Simulation summary

Q: What does PBE0-D3(BJ)/SMD//B3LYP-D4 give for the aqueous wet-etch step in which two HF together break the Si-O bond of the SiO2 model Si(OSiH3)(OH)2-OSiH3 (reactants plus 3 explicit H2O, preformed etchant complex conc. 1 M, associative mechanism) (remark: this method missed its lab check)?
A: The Gibbs energy barrier at 25 °C (largest rise from the reactants or any minimum reached first) is 65.6 kJ/mol and the log10 of the Eyring rate per bond in s⁻¹ (25 °C, 1 mol/L of preassociated etchant) is 1.3.

Task: estimate the RPBE//r2SCAN+rVV10 result for the reaction In(PMe3)* + 3 F* → In vacancy + InF3(PMe3)(g) at a top In atom (originally bonded to 3 O and 3 F) on fluorinated bixbyite In2O3(111), F areal density 3.4 × 10¹⁴ cm⁻² (1.78 nm² surface cell) (remark: not checked against measurements; a state may be metastable).
Answer: desorption energy of the etch product 2.72 eV

Q: What does PBEsol on HSE06 geometries give for the W_{In}–V_{Ga} center in monoclinic InGaZnO4 in P2/m (Ga and Zn ordered in rows, charge +1, spin 1/2, on the In site with 6 O at a mean 2.19 Å, about C1 symmetry, nucleus: W with 7 O at 1.79 to 2.41 Å, part of the defect, 4.52 Å from the atom with the most spin) (remark: transition-metal guests' couplings missed their lab check; not fully relaxed; the isotropic part lacks core polarization)?
A: The axial ¹⁸³W hyperfine coupling b (A∥ = a + 2b) is -0.03 MHz.

Q: What does LAK + Landauer transport give for Al at the Σ5 (210)[001] symmetric tilt grain boundary in fcc Cu (sitting substitutionally on Cu positions, solute excess counted as 3.5 solute atoms per nm²) (remark: the same calculation in r2SCAN missed its lab check on pure metals' clean boundaries; may not be converged)?
A: The specific resistance added to the clean boundary's is 0.029 fΩ m², the specific resistance is 0.174 fΩ m², the mean electron reflection probability is 16.7 % and the Landauer conductance per area is 0.9610 ×10¹⁵ S/m².

Task: estimate the r2SCAN+rVV10 result for the reaction B2H6 → B2H5* + H* on Si0.5Ge0.5(100)-p(2×2) (bare surface, buckled dimers) (1.22 nm² supercell) (remark: this method missed its lab check on barriers; a lower path may exist; one random arrangement of the alloy; other bonds change too).
Answer: activation barrier (from the adsorbed state) 0.14 eV and transition-state energy (relative to the separated reactants) -0.27 eV

Q: What does PBEsol on r2SCAN geometries give for the antiphase boundary on (110) in BN in F-43m (after sliding sideways from the ideal structure, with 10×10²⁰ free holes per cm³) (remark: not checked against measurements)?
A: The fault energy is 5448 mJ/m².

Q: What does transition-state theory on RPBE//r2SCAN+rVV10 give for the reaction SiH2* → SiH* + H* (further dissociation; following SiH4 → SiH3* + H* and then SiH3* → SiH2* + H*; the grafted Si is bonded to three Ru of the surface) on adsorbate-free Ru(0001) (1.01 nm² surface cell) (remark: not checked against measurements; a ligand had already left the adsorbed group, unlike in the equation; the saddle may be that of another motion; the starting fragment isn't quite the equation's)?
A: The log10 of the rate constant of crossing the barrier in s⁻¹ (100 °C) is 5.4, the log10 of the rate constant of crossing the barrier in s⁻¹ (200 °C) is 7.0, the log10 of the rate constant of crossing the barrier in s⁻¹ (300 °C) is 8.1 and the log10 of the rate constant of crossing the barrier in s⁻¹ (400 °C) is 8.8.

Task: estimate the ωB97M-V//ωB97X-D3(BJ) result for the electron-induced loss of a singly charged oxygen cation from gas-phase CoOCl2 leaving neutral CoCl2 and 2 free electrons (remark: not checked against measurements; unsure, as CCSD(T) disagrees).
Answer: thermochemical threshold energy at 0 K 15.08 eV

Task: estimate the r2SCAN meta-GGA result for Ni at the coherent Σ3 (112)[1-10] twin STGB of Mo (bcc) (sitting substitutionally on Mo positions, solute excess counted as 8.22 solute atoms per nm²).
Answer: shortest Ni-Mo distance 2.53 Å, shortest Ni-Ni distance 2.73 Å, Bader charge of the Ni solute -0.39 e and expansion normal to the boundary, relative to the clean one -0.30 Å

Q: What does r2SCAN-D4//ωB97X-D3(BJ) give for the gas-phase dissociative electron attachment e⁻ + SiHBr2I → SiHBrI⁻ + Br (remark: not checked against measurements)?
A: The thermochemical threshold energy at 0 K is 1.24 eV.

Q: What does r2SCAN+rVV10 give for the reaction O(surface) + Cl2(g) → 2 Cl(surface) + 1/2 O2(g) on originally bare rutile-type SnO2(110) slab with 3.1 O nm⁻² removed and 2 Cl added in place of each (1.29 nm² surface cell) (remark: not checked against measurements; sensitive to the slab's thickness)?
A: The mean reaction energy (from zero up to this coverage) is -1.53 eV.

Q: What does HSE06 ΔSCF on r2SCAN+rVV10 geometries give for a surface Al atom (bonded to F and 4 O, and to P of the adsorbate; 1.8 Å below the adsorbate-free surface's top heavy atom) beside intact adsorbed PH3 on amorphous Al2O3 with 7.2 F per nm² (coverage 0.90 per nm²) (remark: its lab check passed, but had no case like this; one small patch, and a learned potential made the glass; the surface is metastable, as it has a lower form)?
A: The core-level Al 2p3/2 binding-energy shift (relative to the substrate's own line) is 0.52 eV.

Q: What does r2SCAN+rVV10 give for HF adsorbed on β-Si3N4(0001) with 6.0 NH2 and 6.0 NH per nm² (coverage 0.67 per nm², intact)?
A: The shortest hydrogen bond (F-H···N, from the adsorbate's H to the acceptor) is 1.47 Å and the largest change in F-H bond length on adsorption is 0.103 Å.

Task: estimate the DD-r2SCAN result for Pd on Si's site in 4H-SiC in P63mc (in its lowest form at each charge) (remark: not checked against measurements).
Answer: lowest principal value of the elastic dipole (positive if it expands the crystal) (charge 0) 4.1 eV, middle principal value of the elastic dipole (positive if it expands the crystal) (charge 0) 11.7 eV and highest principal value of the elastic dipole (positive if it expands the crystal) (charge 0) 12.4 eV

Task: estimate the HSE06 hybrid DFT result for the V_{Ti} defect in tetragonal SrTiO3 (charge -3, spin 1/2, about C1 symmetry, nucleus: O with 1 Ti at 1.94 Å and 4 Sr at 2.44 to 3.05 Å, with the most spin) (remark: this charge is never the stable one; some of the distortion may be the host's own).
Answer: principal ¹⁷O hyperfine value (smallest in size) 73.7 MHz, principal ¹⁷O hyperfine value (middle in size) 74.9 MHz, principal ¹⁷O hyperfine value (largest in size) -253 MHz and core-polarization part of the isotropic ¹⁷O hyperfine coupling 94.5 MHz

Task: estimate the scalar-relativistic PBE0 result for a pair of neutral La and Lu atoms in vacuum (energies in the center-of-mass system, classical scattering by the repulsive branch of the lowest state identified) (remark: not checked against measurements).
Answer: momentum-transfer cross section (at 100 eV) 5.62 Å², momentum-transfer cross section (at 300 eV) 3.64 Å², momentum-transfer cross section (at 1000 eV) 2.09 Å² and momentum-transfer cross section (at 3000 eV) 1.18 Å²

Task: estimate the r2SCAN-D4//ωB97X-D3(BJ) result for the gas-phase dissociative ionization e⁻ + Re(O)Me → ReO + CH3⁺ + 2 e⁻ (remark: not checked against measurements; a ground state's spin is unsure; lacks the spin-orbit correction).
Answer: thermochemical threshold energy at 0 K 13.37 eV

Task: estimate the r2SCAN ΔSCF on r2SCAN+rVV10 geometries result for an N atom (in C9H17HfN2O3; bonded to 2 C and Hf; accepting an H bond from O; one of 2 alike) of the adsorbed product of the step O-Hf(C5H5)(NMe2)2* + O3 → O-Hf(NMe2)2(C5H5O3)* (earlier: HfCp(NMe2)3 binds at O-H and loses NMe2 as HNMe2) on low-cristobalite SiO2 (101) facet terminated by single silanols at 4.9/nm² (at a coverage of 0.61/nm²) (remark: its lab check passed, but had no case like this; the product may have lower forms).
Answer: core-level N 1s binding energy (from the vacuum level of the adsorbate-free surface, calibrated to one measured line) 403.48 eV

Q: What does PBE0-D3(BJ)//ωB97X-D3(BJ) give for the gas-phase ion-pair formation e⁻ + HfCpBr3 → HfBr3⁺ + Cp⁻ + e⁻ (remark: not checked against measurements)?
A: The thermochemical threshold energy at 0 K is 10.30 eV.

Task: estimate the r2SCAN meta-GGA result for Cr on Ga's site in β-Ga2O3 in C2/m (in its lowest form at each charge) (remark: not checked against measurements).
Answer: relaxation volume (charge +2, Fermi level at the valence band top) 0.8 Å³ and relaxation volume (charge +2, Fermi level at the conduction band bottom) 15.3 Å³

Task: estimate the LAK on r2SCAN geometries result for SiGe (F-43m) with N on 3.7% of the Si sites (8.7×10²⁰ cm⁻³) (ordered alloy, periodic array of neutral dopants, at the undoped r2SCAN lattice, no spin-orbit coupling) (remark: not checked against measurements; one dopant per cell can't show mixed charge states).
Answer: number of free carriers per dopant in the host's bands 0.00

Q: What does r2SCAN+rVV10 give for polar orthorhombic (Pca21) Hf0.5Zr0.5O2 with La on 6.25% of the cation sites and compensating vacancies on 1.56% of the O sites (clamped to the polar phase's (001) plane at -2% biaxial strain, in its own lowest orientation, one quasi-random Hf15Zr15La2O63 cell)?
A: The volume per cation site is 34.06 Å³ and the mean in-plane stress (positive if tensile) is -1.0 GPa.

Q: What does r2SCAN with semicore states give for an In atom (bonded to 5 O at 2.06 to 2.19 Å) in amorphous In-Ga oxide (In:Ga = 3:1) (defect-free, quenched sample 2) (remark: such values missed their lab check, which had only other elements; a learned potential made the glass)?
A: The quadrupole coupling C_Q of ¹¹⁵In is 212 MHz.

Task: estimate the scalar-relativistic r2SCAN result for an isolated pair of neutral Sc and Ag atoms (lowest electronic state found, relative to the separate atoms) (remark: not checked against measurements).
Answer: interaction energy (0.25 Å apart) 10173.5 eV, interaction energy (0.3 Å apart) 6727.5 eV, interaction energy (0.35 Å apart) 4518.6 eV, interaction energy (0.4 Å apart) 3163.5 eV, interaction energy (0.45 Å apart) 2285.3 eV and interaction energy (0.5 Å apart) 1693.1 eV